Simulation summary

- NiPdCo3 (Cmcm, no. 63): DFT (r2SCAN) density of states within about 0.2 eV of the Fermi level 0.737 states/eV per atom, spin polarisation near the Fermi level -63.10 %, largest spin moment on one atom 2.014 μB
- Ni4Rh5(101) surface (I4/mmm, no. 139), 13.2-Å-thick slab: HISS density of states within about 0.2 eV of the Fermi level 0.289 states/eV per atom, spin polarisation near the Fermi level -32.54 %, largest spin moment on one atom 1.445 μB
- GaMg2Ge(010) surface (P2_1/m, no. 11), 7.9-Å-thick slab: AM05 density of states within about 0.2 eV of the Fermi level 0.420 states/eV per atom
- In3Yb, (111) surface slab, around 8 angstroms thick, outermost indium swapped out for gallium: DFT (PBEsol) (remark: doubtful) density of states within about 0.2 eV of the Fermi level 0.599 states/eV per atom
- Zr6C2O(010) surface (Pnnm, no. 58), 8.5-Å-thick slab: hybrid DFT (HSE06) density of states within about 0.2 eV of the Fermi level 0.664 states/eV per atom
- PtZrGe(001) surface (Pnma, no. 62), 15.3-Å-thick slab: DFT (r2SCAN) density of states within about 0.2 eV of the Fermi level 0.383 states/eV per atom
- Zn2La3Sr (P4/mmm, no. 123): HSEsol density of states within about 0.2 eV of the Fermi level 1.013 states/eV per atom
- Sn2V(0001) surface (P6_222, no. 180), 4.9-Å-thick slab: DFT (PBEsol) (remark: doubtful) density of states within about 0.2 eV of the Fermi level 1.129 states/eV per atom
- GaSrBa2(110) surface (P4/mmm, no. 123), 11.6-Å-thick slab: DFT (r2SCAN) density of states within about 0.2 eV of the Fermi level 0.967 states/eV per atom
- RhTa(100) surface (Pmma, no. 51), 20.4-Å-thick slab: DFT (PBEsol) density of states within about 0.2 eV of the Fermi level 0.741 states/eV per atom
- NiCo3 (Pmmn, no. 59): DFT (PBEsol) density of states within about 0.2 eV of the Fermi level 0.696 states/eV per atom, spin polarisation near the Fermi level -54.20 %, shear modulus (Hill average) 125.1 GPa, Young's modulus (Hill average) 320.5 GPa, largest spin moment on one atom 1.673 μB, Poisson's ratio (Hill average) 0.281
- MgAg2Cu, (100) film, about 10 Å thick ({110} on the underlying tetragonal axes): DFT (r2SCAN) density of states within about 0.2 eV of the Fermi level 0.330 states/eV per atom
- Ba2Sr7 (P-3m1): HISS density of states within about 0.2 eV of the Fermi level 1.349 states/eV per atom
- La2Cu6P3 (P-62m), (10-10) surface, 12.4 Å film: BEEF-vdW (remark: doubtful) density of states within about 0.2 eV of the Fermi level 0.402 states/eV per atom
- NiRuLaAs2 (P4/nmm, no. 129): BEEF-vdW density of states within about 0.2 eV of the Fermi level 0.604 states/eV per atom
- Co3Fe(100) surface (I4/mmm, no. 139), 3.5-Å-thick slab: DFT (r2SCAN) density of states within about 0.2 eV of the Fermi level 0.744 states/eV per atom, spin polarisation near the Fermi level -48.07 %, largest spin moment on one atom 3.191 μB
- SnGaTi4(11-20) surface (P-6m2, no. 187), 6.9-Å-thick slab: hybrid DFT (HSE06) density of states within about 0.2 eV of the Fermi level 0.633 states/eV per atom
- PbYb(101) surface (P4/mmm, no. 123), 5.5-Å-thick slab: r²SCAN+D3(BJ) (remark: doubtful) density of states within about 0.2 eV of the Fermi level 0.472 states/eV per atom
- CaGe2As2 (R-3m): rVV10 density of states within about 0.2 eV of the Fermi level 0.052 states/eV per atom, shear modulus (Hill average) 31.41 GPa, Young's modulus (Hill average) 76.22 GPa, elastic constant C11 104.5 GPa, elastic constant C12 27.90 GPa, elastic constant C13 23.37 GPa
- Co2IrHf2, (100) surface slab, thickness t ≈ 10 Å (ordered-cell indices), Ru substitution at the outermost Co sites: hybrid DFT (HSE06) density of states within about 0.2 eV of the Fermi level 0.544 states/eV per atom
- Ti2Ru3Ni2Al3 (P4mm), (110) surface, 8.5 Å film: DFT (r2SCAN) density of states within about 0.2 eV of the Fermi level 0.512 states/eV per atom
- NiAuSnSb, (11-20) film, about 10 Å thick (on the ordered crystal's own axes), with Pb for the outermost Sn: DFT-LDA density of states within about 0.2 eV of the Fermi level 0.531 states/eV per atom
- SnZnCu2SeTe3 (Cm, no. 8): DFT (r2SCAN) density of states within about 0.2 eV of the Fermi level 0.058 states/eV per atom
- SrAu3 (R-3m), (10-10) surface, 12.1 Å film: r²SCAN+SOC density of states within about 0.2 eV of the Fermi level 0.264 states/eV per atom
- PdRhY2(110) surface (Fm-3m, no. 225), 7.3-Å-thick slab: hybrid DFT (HSE06) (remark: doubtful) density of states within about 0.2 eV of the Fermi level 0.625 states/eV per atom
- Cu3Ni4Co(11-20) surface (P3m1, no. 156), 6.2-Å-thick slab: hybrid DFT (HSE06) density of states within about 0.2 eV of the Fermi level 0.258 states/eV per atom, spin polarisation near the Fermi level 3.59 %, largest spin moment on one atom 2.177 μB
- MgNi2Sb (Fm-3m), (110) surface, 10.8 Å film: DFT (r2SCAN) density of states within about 0.2 eV of the Fermi level 0.522 states/eV per atom
- HfCo6Zn5, (010) film, about 12 Å thick ({110} on the underlying cubic axes): DFT (PBEsol) density of states within about 0.2 eV of the Fermi level 1.319 states/eV per atom
- NiRuHfSi2 (I-4m2, no. 119): DFT-LDA density of states within about 0.2 eV of the Fermi level 0.478 states/eV per atom
- SnAg5Au6(010) surface (C2/m, no. 12), 8.7-Å-thick slab: DFT (PBEsol) density of states within about 0.2 eV of the Fermi level 0.321 states/eV per atom
- Cu2PS4 (I-42m): hybrid DFT (HSE06) density of states within about 0.2 eV of the Fermi level 0.730 states/eV per atom
- AuBiAs (P213), (001) surface, 9.8 Å film: BEEF-vdW density of states within about 0.2 eV of the Fermi level 0.327 states/eV per atom